Calculated properties

Within r2SCAN+rVV10, a Pca21 Hf0.5Zr0.5O2(001) capacitor with VO2-terminated SrVO3(001) electrodes under short-circuit boundary conditions (8 cation planes thick, ordered alloy, cubic perovskite SrVO3 strained to fit the film, abrupt single-domain model, polarization counted from cubic fluorite, at the interface that the polarization points toward) (remark: not checked against measurements; the electrode is strained by up to 6.8%; an electrode reconstructed) is found to have an areal density of contacts from the film's Zr to the electrode's O of 11.4 per nm², a shortest length of contacts from the film's Zr to the electrode's O of 2.29 Å, a mean length of contacts from the film's Zr to the electrode's O of 2.41 Å, an areal density of contacts from the film's Zr to the electrode's V of 15.1 per nm², a shortest length of contacts from the film's Zr to the electrode's V of 2.99 Å and a mean length of contacts from the film's Zr to the electrode's V of 3.30 Å. a Pca21 ZrO2(001) capacitor with SrO-terminated SrVO3(001) electrodes under short-circuit boundary conditions (8 cation planes thick, cubic perovskite SrVO3 strained to fit the film, abrupt single-domain model, polarization counted from cubic fluorite, at the interface that the polarization points toward) was studied in r2SCAN+rVV10 (remark: not checked against measurements; the electrode is strained by up to 6.3%), where its areal density of contacts from the film's Zr to the electrode's O equals 7.5 per nm², its shortest length of contacts from the film's Zr to the electrode's O equals 2.06 Å, its mean length of contacts from the film's Zr to the electrode's O equals 2.06 Å, its areal density of contacts from the film's O to the electrode's Sr equals 7.5 per nm², its shortest length of contacts from the film's O to the electrode's Sr equals 2.46 Å and its mean length of contacts from the film's O to the electrode's Sr equals 2.46 Å.